We ran rev-vdW-DF2//r2SCAN+rVV10 on the reaction Al(NMe2)* + 2 F* → Al vacancy + AlF2(NMe2)(g) at a top Al atom (originally bonded to 5 F) on surface site with coordination number 5 on α-AlF3(01-12) (1.92 nm² cell) (remark: not checked against measurements; a state may be metastable) and found that its desorption energy of the etch product is 4.44 eV.
We ran rev-vdW-DF2//r2SCAN+rVV10 on the reaction Hf(hfac)3* + Cl* → Hf vacancy + HfCl(hfac)3(g) at a top Hf atom (originally bonded to 4 O and 3 Cl) on chlorinated monoclinic HfO2(-111) surface at a Cl coverage of 9.2 nm⁻² (1.31 nm² cell) (remark: not checked against measurements; a state may be metastable; crowded by its periodic images; includes the strain of a crowded layer; may include a rearrangement of the surface) and found that its desorption energy of the etch product is 1.46 eV.
When the reaction Al(HCOO)3* + 3 H* (on O) → Al vacancy holding 3 H + Al(HCOO)3(g) at a top Al atom (originally bonded to 3 O) on amorphous Al2O3 with an unpassivated surface (1.11 nm² cell) is calculated with ωB97M-V//r2SCAN+rVV10 (remark: not checked against measurements; one patch of a glass that a learned potential made), the desorption energy of the etch product is 4.25 eV.